DFT results

The band of the Si-O stretch of OH bonded to Si (mixed with the motion of the slab's own bonds; bend of OH bonded to Si; the higher in wavenumber of 2 such; 2 modes per cell) at the reacting site after the step O-H* + SiMe3(NEt2) → O-SiMe2(NEt2)* + CH4 on hydroxylated (101) face of α-cristobalite SiO₂ with 4.9 OH nm⁻² present as single silanols (cell covering 1.6 square nanometres) was studied in r2SCAN+rVV10 (remark: the product may have lower forms), where its average bond length for the stretching mode equals 1.619 angstrom, its k∥ (Cartesian, interatomic, along the bond) equals 26.8 eV/Å² and its assigned motion's contribution to the vibrational band equals 67 %.